DFT results

Crystal & Symmetry & Method & Remark & Result \\
\hline
rhombohedral KRhS2 & R-3m, no. 166 & TASK & - & directional harmonic mean hole mass ⟨1/mh*⟩⁻¹ 1.231 m₀ \\
cubic K3TlF4 & Pm-3m, no. 221 & r2SCAN-L & - & directional harmonic mean hole mass ⟨1/mh*⟩⁻¹ 0.597 m₀ \\
Ba5Te3SSe & Cm & PBEsol & - & directional harmonic mean hole mass ⟨1/mh*⟩⁻¹ 0.428 m₀; arithmetic mean of the Voigt and Reuss shear moduli 19.93 GPa; Young's modulus (Voigt–Reuss–Hill average) 50.33 GPa; isotropic Poisson ratio (VRH) 0.263; longitudinal sound velocity vl (polycrystalline) 3.477 km s⁻¹ \\
cubic ordered Na0.25Li0.75Br & Pm-3m, no. 221 & LDA & - & directional harmonic mean hole mass ⟨1/mh*⟩⁻¹ 0.811 m₀; arithmetic mean of the Voigt and Reuss shear moduli 19.08 GPa; Young's modulus (Voigt–Reuss–Hill average) 47.58 GPa; frequency of the highest optical mode at Γ in the computed cell 237.7 cm^-1; formation energy referenced to the Fm-3m phases of NaBr and LiBr 27.22 meV per atom; isotropic Poisson ratio (VRH) 0.247 \\
monoclinic Mg6SSe2Te3 & Pm, no. 6 & r2SCAN+D4 & - & directional harmonic mean hole mass ⟨1/mh*⟩⁻¹ 0.707 m₀ \\
tetragonal Cs2MoOBr5 & I4mm, no. 107 & AM05 & - & directional harmonic mean hole mass ⟨1/mh*⟩⁻¹ 2.311 m₀; largest on-site spin moment 0.829 μ_B \\
CsNO2 & Cm & LDA & doubtful & directional harmonic mean hole mass ⟨1/mh*⟩⁻¹ 2.906 m₀ \\
Mg3ZrTi2N6 & C2/m & r2SCAN-L & - & directional harmonic mean hole mass ⟨1/mh*⟩⁻¹ 0.463 m₀; formation energy referenced to the R-3m phases of MgTiN2 and MgZrN2 22.26 meV per atom \\
monoclinic Ca4ZnCdAs4 & Cm, no. 8 & r2SCAN & - & directional harmonic mean hole mass ⟨1/mh*⟩⁻¹ 0.310 m₀; frequency of the highest optical mode at Γ in the computed cell 250.9 cm^-1; formation energy referenced to the Cmc21 phases of Ca2CdAs2 and Ca2ZnAs2 4.455 meV per atom \\
cubic Ti4PdPt3Ge4 & P-43m, no. 215 & PBEsol & - & directional harmonic mean hole mass ⟨1/mh*⟩⁻¹ 0.696 m₀; arithmetic mean of the Voigt and Reuss shear moduli 61.87 GPa; Young's modulus (Voigt–Reuss–Hill average) 164.7 GPa; frequency of the highest optical mode at Γ in the computed cell 288.9 cm^-1; formation energy referenced to the F-43m phases of TiPtGe and TiPdGe 0.618 meV per atom; isotropic Poisson ratio (VRH) 0.331 \\
Ge5STe4 & R-3m & LDA & doubtful: the gap is so narrow that the bands may be inverted & directional harmonic mean hole mass ⟨1/mh*⟩⁻¹ 0.020 m₀ \\
tetragonal Fr2RbH3 & I4/mmm, no. 139 & PBEsol+SOC & - & directional harmonic mean hole mass ⟨1/mh*⟩⁻¹ 0.613 m₀ \\